* monoclinic LaSe$_2$F [C2/m]: r²SCAN + SOC energy separation of the spin-split valence bands 0.00 meV, coefficient α of the SOC-induced valence-band spin splitting 0.00 eV Å, spin-splitting energy ΔE (CB) 0.00 meV, SOC-induced spin-splitting parameter α (conduction band) 0.00 eV Å
* Cs4YAc3O8 [R-3m]: r²SCAN + SOC energy separation of the spin-split valence bands 0.00 meV, coefficient α of the SOC-induced valence-band spin splitting 0.00 eV Å, spin-splitting energy ΔE (CB) 0.00 meV, SOC-induced spin-splitting parameter α (conduction band) 0.00 eV Å
* rhombohedral SrCaAsCl [R3m]: r²SCAN + SOC energy separation of the spin-split valence bands 0.00 meV, spin-splitting energy ΔE (CB) 0.00 meV
* tetragonal Na$_2$Ni(NH$_3$)$_2$(NH$_2$)$_4$ [I4/m]: r²SCAN + SOC energy separation of the spin-split valence bands 0.00 meV, coefficient α of the SOC-induced valence-band spin splitting 0.00 eV Å, spin-splitting energy ΔE (CB) 0.00 meV, SOC-induced spin-splitting parameter α (conduction band) 0.00 eV Å